DFT results

Task: estimate the HSE06 hybrid DFT result for an As dopant on a B site in h-boron nitride (remark: a charge may not be stable).
Answer: emission linewidth at 300 K for electron capture by the +1 charge state 0.68 eV

Q: What does HSE06 hybrid DFT give for a Sr dopant on a Si site in 3C-carborundum?
A: The emission linewidth at 300 K for electron capture by the +1 charge state is 0.39 eV.

Task: estimate the HSE06 hybrid DFT result for a H dopant on an O site in tetragonal barium titanium oxide (site 1b, first coordination shell 2 × Ti, average site–Ti distance 2.05 Å) (remark: the perfect host is probably unstable at 0 K; this method missed its lab check on levels).
Answer: emission linewidth at 300 K for hole capture by the 0 charge state 0.71 eV

Q: What does DD-RSH-CAM give for an interstitial Ag atom in β-trisilicon tetranitride (remark: a lower state may be missing; this method missed its lab check on levels)?
A: The emission linewidth at 300 K for hole capture by the 0 charge state is 0.62 eV.

Q: What does HSE06 hybrid DFT give for a Ta dopant on an Al site in rhombohedral aluminum trifluoride?
A: The emission linewidth at 300 K for electron capture by the +2 charge state is 0.90 eV.

Task: estimate the HSE06 hybrid DFT result for a Sc dopant on a Ge site in tetragonal GeSi3 (P-4m2) (chemically ordered alloy) (remark: a charge may not be stable; this method missed its lab check on levels).
Answer: emission linewidth at 300 K for electron capture by the 0 charge state 0.24 eV

Task: estimate the DD-RSH-CAM result for an interstitial W atom in α-aluminium oxide (R-3c) (remark: a lower state may be missing; the guest may have taken a host atom's site; this method missed its lab check on levels).
Answer: emission linewidth at 300 K for electron capture by the +4 charge state 0.88 eV

Task: estimate the HSE06 hybrid DFT result for Ir on In's site in ZnInGaO4 (R3m).
Answer: emission linewidth at 300 K for hole capture by the 0 charge state 0.54 eV

Task: estimate the HSE06 hybrid DFT result for an interstitial Cu atom in anatase titanium(IV) oxide (remark: a lower state may be missing; this method missed its lab check on levels).
Answer: emission linewidth at 300 K for electron capture by the +3 charge state 0.74 eV

Q: What does HSE06 hybrid DFT give for a Zr dopant on an Al site in monoclinic Al7GaN8 (Cm) (atomically ordered alloy, substitution at the 4b Wyckoff site, 4 neighbouring N atoms, average site–N distance 1.89 Å) (remark: a lower state may be missing; this method missed its lab check on levels)?
A: The emission linewidth at 300 K for hole capture by the 0 charge state is 0.60 eV.

Task: estimate the HSE06 hybrid DFT result for Ca on Al's site in InAl7N8 (Cm) (an ordered alloy, on the 2a site with 4 N neighbours at a mean 1.91 Å) (remark: not checked against measurements).
Answer: emission linewidth at 300 K for electron capture by the 0 charge state 0.55 eV